Simulation summary

| Crystal | Symmetry | Method | Distance to the next valence band of its spin [eV] |
|---|---|---|---|
| orthorhombic CaMnSiO₄ | Cmcm, no. 63 | r2SCAN+U | 0.00 |